r2SCAN+rVV10 predicts that the ligand transfer F* + SnCl4 → Cl* + SnFCl3, which hands Cl to a top Zr atom (originally bonded to 6 F) on beta-ZrF4 (-111) (surface unit cell of 1.80 nm²) (remark: the saddle may be that of another motion) has a Cl-Zr separation at the saddle point (bond formed in the reaction) of 2.38 Å, a Sn-F separation at the saddle point (bond formed in the reaction) of 1.97 Å, a r(Sn-Cl) at the TS, bond broken of 3.70 Å, a r(F-Zr) at the TS, bond broken of 2.29 Å and a lower bound on ν‡, the imaginary frequency at the saddle point of 13 cm⁻¹.